With DFT-HSE06, we obtain for a neutral P_i center in ordered AlP0.8Sb0.2 (Cm, monoclinic) (30-atom host supercell, chemical potentials taken from the elemental phases) (remark: doubtful: it includes the strain energy of another functional's geometry) a formation energy of 3.04 eV.
Calculations on a neutral P_Al center (site 5 of 5) in Al5 As3 Ga1 P3 (Pmm2, orthorhombic) (24-atom host supercell, chemical potentials taken from the elemental phases) with DFT-PBEsol yield a formation energy of 2.56 eV.
With DFT-PBEsol, we obtain for a neutral W_Mo center in Mo1 Ta1 W6 (P4/mmm, tetragonal) (32-atom host supercell, chemical potentials taken from the elemental phases) a formation energy of 0.01 eV.
Calculations on a neutral Ga_Ni center (next to 6 Al and 2 Ga) in Al5 Ga1 Ni6 (Cmmm, orthorhombic) (36-atom host supercell, chemical potentials taken from the elemental phases) with PET-OMat-S (machine-learned potential) yield a formation energy of 1.79 eV.
Calculations on a neutral Mn-on-Te antisite (6-fold site) in BaCaMnTe3 (Cmcm) (36-atom cell, from the pure elements) with DFT-PBEsol (remark: not the ground state) yield a formation energy of 5.76 eV.
Calculations on a neutral Se_S center (site 1 of 4) in ordered CdS0.5Se0.5 (R3m, rhombohedral) (48-atom host supercell, chemical potentials taken from the elemental phases) with r²SCAN+D3(BJ)-ATM yield a formation energy of 0.19 eV.
Calculations on a neutral Sn vacancy (11-fold site) in Mg2Pd3Sn2 (R3m) (28-atom cell, from the pure elements) with DFT-r2SCAN yield a formation energy of 2.06 eV.
Calculations on a neutral Ir_Hf center (next to 8 Zn) in Hf4 Ir1 Zn3 (Pmmm, orthorhombic) (32-atom host supercell, chemical potentials taken from the elemental phases) with DFT-HSE06 (remark: doubtful: it includes the strain energy of another functional's geometry) yield a formation energy of 0.56 eV.
With DFT-HSE06, we obtain for a neutral V_S center in Ba1 Hf1 S3 (R-3c, rhombohedral) (30-atom host supercell, chemical potentials taken from the elemental phases) (remark: doubtful: it includes the strain energy of another functional's geometry) a formation energy of 3.76 eV.
With PET-OMat-S (machine-learned potential), we obtain for a neutral V_Li center (site 2 of 2) in Cl8 Cr1 Li5 (Cmmm, orthorhombic) (28-atom host supercell, chemical potentials taken from the elemental phases) a formation energy of 4.01 eV.
Calculations on a neutral S-on-Se antisite in Ga2SSe2 (I41md) (50-atom cell, from the pure elements) with PET-MAD-S 1.6+D3(BJ) (machine-learned potential) yield a formation energy of -0.36 eV.
Calculations on a neutral V_Rb center in Bi1 Mg1 Rb1 (P4/nmm, tetragonal) (24-atom host supercell, chemical potentials taken from the elemental phases) with DFT-PBEsol yield a formation energy of 1.67 eV.
Calculations on a neutral V_Ni center in Al1 Ni1 Sc2 (Pmm2, orthorhombic) (32-atom host supercell, chemical potentials taken from the elemental phases) with DFT-r2SCAN yield a formation energy of 1.56 eV.
Calculations on a neutral V_Se center (site 4 of 6) in Ag3 Ga1 In2 Se6 (C2, monoclinic) (24-atom host supercell, chemical potentials taken from the elemental phases) with DFT-PBEsol yield a formation energy of 2.17 eV.
Calculations on a neutral V_Br center in Br6 Hg1 Rb1 Sc1 (P312, trigonal) (27-atom host supercell, chemical potentials taken from the elemental phases) with DFT-HSE06 (remark: doubtful: it includes the strain energy of another functional's geometry) yield a formation energy of 2.14 eV.
With DFT-PBEsol, we obtain for a neutral V_Y center in D03 Mg3Y (Fm-3m, cubic) (32-atom simulation cell, Y-rich chemical potentials) a formation energy of 0.56 eV.
With DFT (LDA), we obtain for a neutral Sn_Te center (next to 2 Pb and 4 Sn) in Pb2 Sn1 Sr1 Te4 (P4/mmm, tetragonal) (32-atom host supercell, chemical potentials taken from the elemental phases) (remark: doubtful: it includes the strain energy of another functional's geometry) a formation energy of 1.83 eV.
Calculations on a neutral Mg_Mo center in F6 Mg1 Mo1 (R-3, rhombohedral) (32-atom host supercell, chemical potentials taken from the elemental phases) with DFT-PBEsol yield a formation energy of -1.76 eV.
Calculations on a neutral F_i center in Bi1 Cs2 F6 (P-3m1, trigonal) (27-atom host supercell, chemical potentials taken from the elemental phases) with DFT-r2SCAN (remark: doubtful: the cells may differ in a second way, such as a distortion that only some of them made, so their differences needn't come from the stated change) yield a formation energy of -1.74 eV.
Calculations on a neutral V_Al center (site 3 of 4) in Al1 In1 P1 Sb1 (Cm, monoclinic) (32-atom host supercell, chemical potentials taken from the elemental phases) with mBEEF (remark: doubtful: it includes the strain energy of another functional's geometry) yield a formation energy of 3.08 eV.
Calculations on a neutral H interstitial in ThNAt (P4/nmm) (24-atom cell, from the pure elements) with rVV10 yield a formation energy of 1.86 eV.
With N12, we obtain for a neutral La interstitial in La2PdAs2 (P63/mmc) (30-atom cell, from the pure elements) (remark: doubtful: it includes the strain energy of another functional's geometry) a formation energy of 1.15 eV.
With DFT-PBEsol, we obtain for a neutral O_i center in Cu5 Pd3 (Cmmm, orthorhombic) (32-atom simulation cell, Pd-rich chemical potentials) a formation energy of 0.28 eV.
Calculations on a neutral O_i center in Nb1 Pt1 (P4/mmm, tetragonal) (32-atom simulation cell, Nb-rich chemical potentials) with BEEF-vdW (remark: doubtful: it includes the strain energy of another functional's geometry) yield a formation energy of -1.18 eV.
Calculations on a neutral Sn_Tl center in S3 Sn2 Tl2 (C2/c, monoclinic) (28-atom host supercell, chemical potentials taken from the elemental phases) with DFT-HSE06 (remark: doubtful: it includes the strain energy of another functional's geometry) yield a formation energy of 0.88 eV.
Calculations on a neutral V_P center (site 3 of 3) in Al1 Ga1 N1 P1 (Cm, monoclinic) (36-atom host supercell, chemical potentials taken from the elemental phases) with DFT-HSE06 (remark: doubtful: it includes the strain energy of another functional's geometry) yield a formation energy of 3.06 eV.
With DFT (LDA), we obtain for a neutral In_As center (site 2 of 4) in ordered In0.25Ga0.75As (P3m1, trigonal) (32-atom host supercell, chemical potentials taken from the elemental phases) (remark: doubtful) a formation energy of 1.65 eV.
With r²SCAN+rVV10, we obtain for a neutral Ir_Mo center in Co2 Ir1 Mo1 (P4/mmm, tetragonal) (32-atom host supercell, chemical potentials taken from the elemental phases) (remark: doubtful: it includes the strain energy of another functional's geometry) a formation energy of 0.58 eV.
Calculations on a neutral V_Al center (site 3 of 4) in Al2 Ga1 In1 N4 (Pm, monoclinic) (32-atom host supercell, chemical potentials taken from the elemental phases) with r²SCAN+D4 (remark: doubtful: it includes the strain energy of another functional's geometry) yield a formation energy of 9.10 eV.
Calculations on a neutral V_W center (site 2 of 2) in Nb1 S8 Sn1 W2 (P3m1, trigonal) (36-atom host supercell, chemical potentials taken from the elemental phases) with optB88-vdW (remark: doubtful: it includes the strain energy of another functional's geometry) yield a formation energy of 5.01 eV.
With rev-vdW-DF2, we obtain for a neutral Rh vacancy in La4Rh (I41/amd) (30-atom cell, Rh-rich) (remark: doubtful: it includes the strain energy of another functional's geometry) a formation energy of 2.01 eV.
With r²SCAN-L, we obtain for a neutral V_Sn center in La10 Sb3 Sn3 (P-62m, hexagonal) (32-atom host supercell, chemical potentials taken from the elemental phases) (remark: doubtful: it includes the strain energy of another functional's geometry) a formation energy of 3.25 eV.